* rhombohedral Al5AsSb4 [R3m]: AM05 effective mass of electrons 0.12 mₑ